We ran DFT (r2SCAN) on CuNi2SeS2 in Cmc21 and found that its plasma frequency is 1.98 eV, its rms Fermi velocity is 2.05 ×10⁵ m/s, its resistivity times mean free path is 28.5 ×10⁻¹⁶ Ω m², its lowest plasma frequency is 1.15 eV, its highest plasma frequency is 2.99 eV and its resistivity times mean free path along best axis is 13.8 ×10⁻¹⁶ Ω m².
When YCu6O8Cl in Fm-3m is calculated with DFT (r2SCAN), the plasma frequency is 1.34 eV, the rms Fermi velocity is 2.79 ×10⁵ m/s, the resistivity times mean free path is 78.0 ×10⁻¹⁶ Ω m² and the spin polarisation of current is 100 %.
We ran DFT (r2SCAN) on TaRu2Pd in P4/mmm and found that its plasma frequency is 6.06 eV, its rms Fermi velocity is 5.49 ×10⁵ m/s, its resistivity times mean free path is 8.08 ×10⁻¹⁶ Ω m², its lowest plasma frequency is 5.55 eV, its highest plasma frequency is 6.30 eV and its resistivity times mean free path along best axis is 7.47 ×10⁻¹⁶ Ω m².
We ran DFT (r2SCAN) on Mg2Pt5Si in Pbam and found that its plasma frequency is 2.96 eV, its rms Fermi velocity is 6.14 ×10⁵ m/s, its resistivity times mean free path is 35.9 ×10⁻¹⁶ Ω m², its lowest plasma frequency is 2.67 eV, its highest plasma frequency is 3.33 eV and its resistivity times mean free path along best axis is 29.4 ×10⁻¹⁶ Ω m².
When La3AlSi2 in Pnma is calculated with DFT (r2SCAN), the plasma frequency is 1.24 eV, the rms Fermi velocity is 1.61 ×10⁵ m/s, the resistivity times mean free path is 55.4 ×10⁻¹⁶ Ω m², the lowest plasma frequency is 0.94 eV, the highest plasma frequency is 1.59 eV and the resistivity times mean free path along best axis is 35.8 ×10⁻¹⁶ Ω m².
When Sc3MgPt2 in Pmc21 is calculated with DFT (r2SCAN), the plasma frequency is 1.82 eV, the rms Fermi velocity is 1.63 ×10⁵ m/s, the resistivity times mean free path is 27.1 ×10⁻¹⁶ Ω m², the lowest plasma frequency is 1.76 eV, the highest plasma frequency is 1.88 eV and the resistivity times mean free path along best axis is 25.1 ×10⁻¹⁶ Ω m².
We ran DFT (r2SCAN) on SrAgIn2 in Cmcm and found that its plasma frequency is 4.00 eV, its rms Fermi velocity is 7.09 ×10⁵ m/s, its resistivity times mean free path is 23.1 ×10⁻¹⁶ Ω m², its lowest plasma frequency is 3.54 eV, its highest plasma frequency is 4.31 eV and its resistivity times mean free path along best axis is 19.2 ×10⁻¹⁶ Ω m².
We ran DFT (r2SCAN) on Ba2Pd4ZnAs3 in P-4m2 and found that its plasma frequency is 3.72 eV, its rms Fermi velocity is 4.55 ×10⁵ m/s, its resistivity times mean free path is 17.9 ×10⁻¹⁶ Ω m², its lowest plasma frequency is 1.99 eV, its highest plasma frequency is 4.33 eV and its resistivity times mean free path along best axis is 13.4 ×10⁻¹⁶ Ω m².
When Zr3Ni3PdAs4 in Pm is calculated with DFT (r2SCAN), the plasma frequency is 1.11 eV, the rms Fermi velocity is 2.24 ×10⁵ m/s, the resistivity times mean free path is 95.9 ×10⁻¹⁶ Ω m², the lowest plasma frequency is 0.80 eV, the highest plasma frequency is 1.24 eV and the resistivity times mean free path along best axis is 72.4 ×10⁻¹⁶ Ω m².
We ran DFT (r2SCAN) on LaMg6Ag6 in Immm and found that its plasma frequency is 3.99 eV, its rms Fermi velocity is 4.90 ×10⁵ m/s, its resistivity times mean free path is 16.6 ×10⁻¹⁶ Ω m², its lowest plasma frequency is 3.94 eV, its highest plasma frequency is 4.05 eV and its resistivity times mean free path along best axis is 15.9 ×10⁻¹⁶ Ω m².
When Ti5MoPt4 in P4/mmm is calculated with DFT (r2SCAN), the plasma frequency is 3.94 eV, the rms Fermi velocity is 3.11 ×10⁵ m/s, the resistivity times mean free path is 11.4 ×10⁻¹⁶ Ω m², the lowest plasma frequency is 2.92 eV, the highest plasma frequency is 4.36 eV and the resistivity times mean free path along best axis is 9.35 ×10⁻¹⁶ Ω m².
We ran DFT (r2SCAN) on Y2RuPdC in P4/mmm and found that its plasma frequency is 5.09 eV, its rms Fermi velocity is 5.98 ×10⁵ m/s, its resistivity times mean free path is 11.8 ×10⁻¹⁶ Ω m², its lowest plasma frequency is 4.09 eV, its highest plasma frequency is 6.66 eV and its resistivity times mean free path along best axis is 7.49 ×10⁻¹⁶ Ω m².
When germanium monotelluride (GeTe) in R-3m is calculated with r²SCAN+rVV10, the plasma frequency is 0.54 eV, the rms Fermi velocity is 3.02 ×10⁵ m/s, the resistivity times mean free path is 559 ×10⁻¹⁶ Ω m², the lowest plasma frequency is 0.39 eV, the highest plasma frequency is 0.59 eV and the resistivity times mean free path along best axis is 479 ×10⁻¹⁶ Ω m².
We ran DFT (r2SCAN) on Ba2Ca3Ag4 in P21/c and found that its plasma frequency is 2.19 eV, its rms Fermi velocity is 3.23 ×10⁵ m/s, its resistivity times mean free path is 35.1 ×10⁻¹⁶ Ω m², its lowest plasma frequency is 2.01 eV, its highest plasma frequency is 2.38 eV and its resistivity times mean free path along best axis is 29.2 ×10⁻¹⁶ Ω m².
When ScIrAs in P-62m is calculated with DFT (r2SCAN), the plasma frequency is 2.57 eV, the rms Fermi velocity is 2.89 ×10⁵ m/s, the resistivity times mean free path is 25.0 ×10⁻¹⁶ Ω m², the lowest plasma frequency is 1.56 eV, the highest plasma frequency is 3.88 eV and the resistivity times mean free path along best axis is 12.9 ×10⁻¹⁶ Ω m².
We ran DFT (r2SCAN) on TlSc3N2 in P63/mmc and found that its plasma frequency is 4.14 eV, its rms Fermi velocity is 5.68 ×10⁵ m/s, its resistivity times mean free path is 17.1 ×10⁻¹⁶ Ω m², its lowest plasma frequency is 1.03 eV, its highest plasma frequency is 5.02 eV and its resistivity times mean free path along best axis is 11.7 ×10⁻¹⁶ Ω m².
When Hf3Te2 in I4/mmm is calculated with r²SCAN+rVV10, the plasma frequency is 3.09 eV, the rms Fermi velocity is 4.92 ×10⁵ m/s, the resistivity times mean free path is 26.2 ×10⁻¹⁶ Ω m², the lowest plasma frequency is 1.29 eV, the highest plasma frequency is 3.67 eV and the resistivity times mean free path along best axis is 18.5 ×10⁻¹⁶ Ω m².
We ran DFT (r2SCAN) on Ni5Zn2 in Cccm and found that its plasma frequency is 3.48 eV, its rms Fermi velocity is 2.49 ×10⁵ m/s, its resistivity times mean free path is 13.2 ×10⁻¹⁶ Ω m², its lowest plasma frequency is 3.27 eV, its highest plasma frequency is 3.63 eV and its resistivity times mean free path along best axis is 11.6 ×10⁻¹⁶ Ω m².
We ran DFT (r2SCAN) on FeIrAl2 in Fm-3m and found that its plasma frequency is 3.89 eV, its rms Fermi velocity is 3.52 ×10⁵ m/s and its resistivity times mean free path is 13.6 ×10⁻¹⁶ Ω m².
When Y4Ru3Rh in Pmmm is calculated with DFT (r2SCAN), the plasma frequency is 6.12 eV, the rms Fermi velocity is 7.16 ×10⁵ m/s, the resistivity times mean free path is 9.79 ×10⁻¹⁶ Ω m², the lowest plasma frequency is 5.79 eV, the highest plasma frequency is 6.30 eV and the resistivity times mean free path along best axis is 8.96 ×10⁻¹⁶ Ω m².
We ran DFT (r2SCAN) on Zr6C5O in C2/m and found that its plasma frequency is 4.70 eV, its rms Fermi velocity is 7.20 ×10⁵ m/s, its resistivity times mean free path is 16.4 ×10⁻¹⁶ Ω m², its lowest plasma frequency is 4.48 eV, its highest plasma frequency is 4.83 eV and its resistivity times mean free path along best axis is 15.6 ×10⁻¹⁶ Ω m².
We ran r²SCAN+rVV10 on Sr2RhIr in Cm and found that its plasma frequency is 3.09 eV, its rms Fermi velocity is 3.93 ×10⁵ m/s, its resistivity times mean free path is 21.8 ×10⁻¹⁶ Ω m², its lowest plasma frequency is 1.23 eV, its highest plasma frequency is 3.86 eV and its resistivity times mean free path along best axis is 14.5 ×10⁻¹⁶ Ω m².
We ran DFT (r2SCAN) on CaAgIn in Imm2 and found that its plasma frequency is 4.05 eV, its rms Fermi velocity is 5.61 ×10⁵ m/s, its resistivity times mean free path is 19.5 ×10⁻¹⁶ Ω m², its lowest plasma frequency is 3.09 eV, its highest plasma frequency is 4.77 eV and its resistivity times mean free path along best axis is 16.1 ×10⁻¹⁶ Ω m².
We ran DFT (r2SCAN) on NiPt8Au2 in C2/m and found that its plasma frequency is 3.58 eV, its rms Fermi velocity is 2.82 ×10⁵ m/s, its resistivity times mean free path is 13.0 ×10⁻¹⁶ Ω m², its lowest plasma frequency is 3.11 eV, its highest plasma frequency is 3.89 eV and its resistivity times mean free path along best axis is 10.9 ×10⁻¹⁶ Ω m².
We ran DFT (r2SCAN) on La4Rh3Pt in Pmm2 and found that its plasma frequency is 3.58 eV, its rms Fermi velocity is 5.33 ×10⁵ m/s, its resistivity times mean free path is 21.5 ×10⁻¹⁶ Ω m², its lowest plasma frequency is 3.40 eV, its highest plasma frequency is 3.85 eV and its resistivity times mean free path along best axis is 19.0 ×10⁻¹⁶ Ω m².
When Sr2MgRh4Sb3 in P-4m2 is calculated with DFT (r2SCAN), the plasma frequency is 3.22 eV, the rms Fermi velocity is 3.68 ×10⁵ m/s, the resistivity times mean free path is 19.0 ×10⁻¹⁶ Ω m², the lowest plasma frequency is 2.70 eV, the highest plasma frequency is 3.45 eV and the resistivity times mean free path along best axis is 16.8 ×10⁻¹⁶ Ω m².
We ran DFT (r2SCAN) on Ba2CdAl7 in P-4m2 and found that its plasma frequency is 3.50 eV, its rms Fermi velocity is 6.87 ×10⁵ m/s, its resistivity times mean free path is 30.3 ×10⁻¹⁶ Ω m², its lowest plasma frequency is 1.59 eV, its highest plasma frequency is 4.14 eV and its resistivity times mean free path along best axis is 22.4 ×10⁻¹⁶ Ω m².
When MgIr2Si2 in P4/nmm is calculated with DFT (r2SCAN), the plasma frequency is 4.48 eV, the rms Fermi velocity is 6.93 ×10⁵ m/s, the resistivity times mean free path is 18.4 ×10⁻¹⁶ Ω m², the lowest plasma frequency is 2.98 eV, the highest plasma frequency is 5.07 eV and the resistivity times mean free path along best axis is 14.7 ×10⁻¹⁶ Ω m².
We ran DFT (r2SCAN) on Pd2CuZn3 in P4/mmm and found that its plasma frequency is 7.05 eV, its rms Fermi velocity is 9.97 ×10⁵ m/s, its resistivity times mean free path is 10.4 ×10⁻¹⁶ Ω m², its lowest plasma frequency is 6.87 eV, its highest plasma frequency is 7.39 eV and its resistivity times mean free path along best axis is 10.1 ×10⁻¹⁶ Ω m².
When SrAg in Cmcm is calculated with DFT (r2SCAN), the plasma frequency is 4.40 eV, the rms Fermi velocity is 6.06 ×10⁵ m/s, the resistivity times mean free path is 16.8 ×10⁻¹⁶ Ω m², the lowest plasma frequency is 3.82 eV, the highest plasma frequency is 5.17 eV and the resistivity times mean free path along best axis is 12.8 ×10⁻¹⁶ Ω m².
When Ti3Ni2Pd2As4 in Pm is calculated with DFT (r2SCAN), the plasma frequency is 1.02 eV, the rms Fermi velocity is 2.02 ×10⁵ m/s, the resistivity times mean free path is 102 ×10⁻¹⁶ Ω m², the lowest plasma frequency is 0.80 eV, the highest plasma frequency is 1.16 eV and the resistivity times mean free path along best axis is 83.1 ×10⁻¹⁶ Ω m².
We ran DFT (r2SCAN) on ZrPtAl in Pnma and found that its plasma frequency is 3.52 eV, its rms Fermi velocity is 4.07 ×10⁵ m/s, its resistivity times mean free path is 17.0 ×10⁻¹⁶ Ω m², its lowest plasma frequency is 2.71 eV, its highest plasma frequency is 4.65 eV and its resistivity times mean free path along best axis is 9.81 ×10⁻¹⁶ Ω m².